Computed values

formula & system & functional & remark & thermochemical threshold energy at 0 K [eV] \\
\hline
e + SiF(OH) → F + Si(OH)+ + 2e (dissociative ionization, gas phase) & - & PBE0-D3(BJ)//ωB97X-D3(BJ) & not checked against measurements & 13.09 \\
gas-phase dissociative electron attachment e⁻ + iPrCp → C8H10⁻ (SMILES CC(C)C1=CC=C[C]1) + H & parent molecule: isopropylcyclopentadienyl radical & B2GP-PLYP-D3(BJ)//ωB97X-D3(BJ) & not checked against measurements & 3.07 \\
appearance of Cl⁺ from gaseous SeCl(NCO) under electron impact (co-products: Se(NCO) + 2 e⁻) & - & CCSD(T)//ωB97X-D3(BJ) & not checked against measurements & 15.37 \\
the gas-phase dissociative electron attachment e⁻ + GaMe(NH3) → Ga(NH3) + CH3⁻ & - & r²SCAN-D4//ωB97X-D3(BJ) & not checked against measurements & 2.56 \\
appearance of Cl⁺ from gaseous ZnCl$_2$(C$_2$H$_4$) under electron impact (co-products: ZnCl(C$_2$H$_4$) + 2 e⁻) & - & CCSD(T)//ωB97X-D3(BJ) & not checked against measurements & 17.20 \\
gas-phase ion-pair formation e⁻ + TeH(SMe) → TeH⁻ + SMe⁺ + e⁻ & - & PBE0-D3(BJ)//ωB97X-D3(BJ) & not checked against measurements & 9.21 \\
dissociative electron capture by gaseous WF$_5$Cl to give WF$_4$Cl⁻ and atomic fluorine & - & r²SCAN-D4//ωB97X-D3(BJ) & not checked against measurements & 2.79 \\
gas-phase dissociative ionization e⁻ + GaCpCl2 → GaCl2 + Cp⁺ + 2 e⁻ & - & B2GP-PLYP-D3(BJ)//ωB97X-D3(BJ) & not checked against measurements & 10.93 \\
gas-phase dissociative ionization e⁻ + HfCp2Me2 → HfCpMe2⁺ + Cp + 2 e⁻ & - & ωB97M-V//ωB97X-D3(BJ) & not checked against measurements & 10.46 \\
the gas-phase dissociative ionization e⁻ + InMe(CF3) → InMe + CF3⁺ + 2 e⁻ & - & B2GP-PLYP-D3(BJ)//ωB97X-D3(BJ) & not checked against measurements & 10.17 \\
the gas-phase dissociative electron attachment e⁻ + SiMe2(OtBu) → SiMe(OtBu)⁻ + CH3 & - & B2GP-PLYP-D3(BJ)//ωB97X-D3(BJ) & not checked against measurements & 2.17 \\
gas-phase ion-pair formation e⁻ + Sn(OMe)2 → Sn(OMe)⁺ + OCH3⁻ + e⁻ & - & ωB97M-V//ωB97X-D3(BJ) & not checked against measurements & 8.42 \\
gas-phase dissociative electron attachment e⁻ + TiEtCl2 → TiEtCl⁻ (rearranged) + Cl & - & ωB97M-V//ωB97X-D3(BJ) & not checked against measurements; a ground state's spin is unsure & 4.10 \\
gas-phase ion-pair formation e⁻ + W(O)Me → WO⁺ + CH3⁻ + e⁻ & - & ωB97M-V//ωB97X-D3(BJ) & not checked against measurements & 10.68 \\
gas-phase dissociative attachment (e + Ge(NCO)$_4$ → NCO⁻ + Ge(NCO)$_3$) & - & PBE0-D3(BJ)//ωB97X-D3(BJ) & not checked against measurements & 0.60 \\
gas-phase dissociative electron attachment e⁻ + SnMe3(OiPr) → SnMe2(OiPr)⁻ + CH3 & - & r²SCAN-D4//ωB97X-D3(BJ) & not checked against measurements & 0.71 \\
e + GeH$_3$(OH) → H + GeH$_2$(OH)+ + 2e (dissociative ionization, gas phase) & - & ωB97M-V//ωB97X-D3(BJ) & not checked against measurements & 10.95 \\
the gas-phase dissociative electron attachment e⁻ + InCl2(NMe2) → InCl(NMe2) + Cl⁻ & - & ωB97M-V//ωB97X-D3(BJ) & not checked against measurements & 0.15 \\
gas-phase dissociative ionization e⁻ + InMe2(CH2SiMe3) → InMe2⁺ + CH2SiMe3 + 2 e⁻ & - & B2GP-PLYP-D3(BJ)//ωB97X-D3(BJ) & not checked against measurements & 8.57 \\
DEA reaction of an isolated Rh(C$_2$H$_4$) molecule yielding Rh⁻ and neutral C$_2$H$_4$ & - & PBE0-D3(BJ)//ωB97X-D3(BJ) & not checked against measurements; an atom's spin-orbit lowering may be too small & 0.88 \\
gas-phase dissociative electron attachment e⁻ + C7F8 → C7F7 (SMILES F[C](F)c1c(F)c(F)c(F)c(F)c1F) + F⁻ & parent molecule: octafluorotoluene & ωB97M-V//ωB97X-D3(BJ) & not checked against measurements & 1.71 \\
e + IrOF$_4$ → O + IrF$_4$+ + 2e (dissociative ionization, gas phase) & - & PBE0-D3(BJ)//ωB97X-D3(BJ) & not checked against measurements; a ground state's spin is unsure & 14.62 \\
gas-phase dissociative electron attachment e⁻ + InMe(OAc) → InMe + OAc⁻ & - & r²SCAN-D4//ωB97X-D3(BJ) & not checked against measurements & -0.06 \\
gas-phase dissociative electron attachment e⁻ + Si(NEtMe)(OMe)3 → Si(NEtMe)(OMe)2⁻ + OCH3 & - & r²SCAN-D4//ωB97X-D3(BJ) & not checked against measurements & 3.76 \\
e + NbI$_4$ → I + NbI$_3$+ + 2e (dissociative ionization, gas phase) & - & CCSD(T)//ωB97X-D3(BJ) & not checked against measurements; includes a large, rough spin-orbit shift & 10.11 \\
e + SnH$_3$(CF$_3$) → H + SnH$_2$(CF$_3$)+ + 2e (dissociative ionization, gas phase) & - & ωB97M-V//ωB97X-D3(BJ) & not checked against measurements & 11.22 \\
electron-induced heterolytic cleavage of gas-phase SH into the S cation and the H anion & - & B2GP-PLYP-D3(BJ)//ωB97X-D3(BJ) & not checked against measurements & 13.28 \\
gas-phase dissociative ionization e⁻ + WMe5 → WMe4⁺ + CH3 + 2 e⁻ & - & PBE0-D3(BJ)//ωB97X-D3(BJ) & not checked against measurements & 8.20 \\
dissociative electron attachment to gas-phase MoO$_2$Cl(OH) yielding O⁻ and MoOCl(OH) & - & B2GP-PLYP-D3(BJ)//ωB97X-D3(BJ) & not checked against measurements & 5.20 \\
appearance of O⁺ from gaseous SeO$_2$(OH)$_2$ under electron impact (co-products: SeO(OH)$_2$ + 2 e⁻) & - & B2GP-PLYP-D3(BJ)//ωB97X-D3(BJ) & not checked against measurements & 16.06 \\
dissociative electron attachment to gas-phase MoHCl yielding H⁻ and MoCl & - & B2GP-PLYP-D3(BJ)//ωB97X-D3(BJ) & not checked against measurements & 1.89 \\
electron-impact ion-pair formation from gas-phase SiF(NCO) yielding SiF⁺ and NCO⁻ & - & r²SCAN-D4//ωB97X-D3(BJ) & not checked against measurements & 9.05 \\